DFT results

Compound & Symmetry & System & Theory & Remark & Result \\
\hline
Pd$_{5}$Ag$_{2}$Cu$_{2}$Sn$_{3}$ & Imm2, No. 44 & - & WC & - & average DOS within approximately ±0.4 eV of the Fermi level 0.385 states/eV per atom \\
Sc$_{2}$IrNi$_{2}$Pt & C2/c, No. 15 & - & PET-OMat-S (machine-learned potential) & - & G$_{H}$ 74.43 GPa; Young's modulus E in the Hill approximation 194.6 GPa; maximum zone-centre phonon frequency ω$_{max}$ of the modelled cell 316.9 cm^-1; configurational energy (C2/m ordering taken as zero) 8.111 meV atom⁻¹; Poisson's ratio ν$_{H}$ in the Hill approximation 0.308; longitudinal wave velocity of the polycrystalline aggregate 5.011 km s⁻¹ \\
RhAgCu$_{2}$ & Pmm2, No. 25 & - & r2SCAN meta-GGA & - & heat of formation 0.14 eV/atom \\
Pt$_{4}$Au$_{2}$InGa & P4/mmm, No. 123 & - & PET-MAD-S 1.6 (machine-learned potential) & without LO-TO splitting & maximum zone-center phonon frequency (no LO-TO splitting) 221 cm^-1 \\
NaAlSe$_{2}$ & I4/mcm, No. 140 & - & PBEsol+D3(BJ) & - & bulk elastic modulus 39 GPa \\
AgAlSnS$_{4}$ & C2, No. 5 & same cell size and shape as AgAlGeS$_{4}$ & HSE06 hybrid DFT & - & calculated minimum direct energy gap 2.146 eV \\
ordered In$_{0.5}$Ga$_{0.5}$Te & P3m1, No. 156 & - & PBEsol+D3(BJ) & doubtful: it includes the strain energy of another functional's geometry & heat of formation -0.19 eV/atom \\
HfV$_{2}$WO$_{10}$ & P4, No. 75 & under an applied pressure of 5 GPa & DFT (PBEsol) & - & median photon energy of the optical transitions 5.442 eV \\
chalcopyrite CuAlSe$_{2}$ & - & [001] axis strained uniaxially by +1% & r2SCAN meta-GGA & - & hole effective mass m$_{h}$* harmonically averaged over directions 0.492 m_0; strain-induced change in total energy 0.354 meV atom⁻¹; uniaxial stress σ (positive in tension) 0.560 GPa \\
HgSnBi$_{2}$ & P4/mmm, No. 123 & - & HSE06 hybrid DFT & doubtful & average DOS within approximately ±0.2 eV of the Fermi level 0.386 states/eV per atom; average v$_{F}$ 10.95 10⁵ m/s \\
PbMoO$_{4}$ & I4$_{1}$/amd, No. 141 & - & DFT-LDA & - & average electron effective mass 0.84 m_0 \\
SnAs$_{4}$Se$_{7}$ & P$\bar{3}$m1, No. 164 & same cell size and shape as SnSb$_{4}$Se$_{7}$ & DFT-LDA & - & average DOS within approximately ±0.4 eV of the Fermi level 0.281 states/eV per atom \\
Ni$_{4}$S & P$\bar{4}$2$_{1}$c, No. 114 & - & DFT (PBEsol) & - & bulk elastic modulus 207 GPa \\
Sn$_{2}$Pt$_{2}$S$_{3}$Se$_{5}$ & Pm, No. 6 & - & r2SCAN+rVV10 & - & V/N 22.8 A^3/atom \\
tetragonal Ga1 Na1 Te2 & P-4m2 & -0.5% biaxial strain parallel to (001) & HSE06 hybrid DFT & - & absorption edge at α = 10 μm⁻¹ 3.047 eV; reflectance at 589 nm 20.45 %; real part of the complex refractive index at 589 nm 2.639; extinction coefficient k at 589 nm 0.165; real part of the complex refractive index at 193 nm 2.137; extinction coefficient k at 193 nm 1.957 \\
C24H12Cl4N4O2S8 & P-1 & - & HSE06+D3(BJ) & - & calculated energy gap 0.00 eV \\
Cu$_{4}$MgSn & C2/m, No. 12 & same cell size and shape as Cu$_{4}$ZnSn & BEEF-vdW & - & average DOS within approximately ±0.2 eV of the Fermi level 0.247 states/eV per atom \\
Ti$_{2}$SnPtS$_{8}$ & P3m1, No. 156 & - & HSE06 hybrid DFT & doubtful: it includes the strain energy of another functional's geometry & heat of formation -0.91 eV/atom \\
La$_{2}$GeBr$_{2}$ & R$\bar{3}$m, No. 166 & - & rVV10 & without LO-TO splitting & maximum zone-center phonon frequency (no LO-TO splitting) 177 cm^-1 \\
Ba4AsCl5 & Immm & - & DFT (PBEsol) & - & Debye temperature from elastic wave velocities 185.9 K \\
Ca$_{2}$Ag$_{2}$Bi$_{2}$Se$_{3}$S$_{3}$ & Pm, No. 6 & same cell size and shape as Sr$_{2}$Ag$_{2}$Bi$_{2}$Se$_{3}$S$_{3}$ & r2SCAN meta-GGA & - & nearest-neighbor distance averaged over all atoms 2.761 angstrom; mean bond length between the Ca site and its 10 nearest neighbours 3.315 angstrom \\
ordered RuSi$_{0.5}$Ge$_{0.5}$ & P2$_{1}$, No. 4 & - & PET-OMat-S (machine-learned potential) & - & V/N 14.0 A^3/atom \\
Na$_{2}$SrSnSe$_{4}$ & I$\bar{4}$2m, No. 121 & - & evGW@r2SCAN & - & calculated energy gap 3.80 eV \\
Sc$_{2}$Ni$_{9}$Ga & P4/mmm, No. 123 & under biaxial strain of -2.4% in the (001) plane & DFT-LDA & doubtful & V/N 11.2 A^3/atom \\